Calculated properties

According to r2SCAN, an O atom (bonded to 1 In, 1 Ga and 2 Zn; 3.05 Å from the defect) at an O vacancy (charge 0; the missing O was bonded to 1 In, 1 Ga and 1 Zn; nearest metals Ga at 1.6 Å, Zn at 1.6 Å, In at 2.0 Å, In at 3.5 Å and Ga at 3.6 Å) in amorphous phase of In-Ga-Zn-O with 2:1:2 cation stoichiometry (remark: not checked against measurements; a learned potential made the glass; with the core hole its sign may differ) has an initial-state ΔBE(O 1s) vs. the O mean in the defect-free film of 0.10 eV and an O 1s BE shift (initial state only, same atom, defective minus pristine) of 0.04 eV.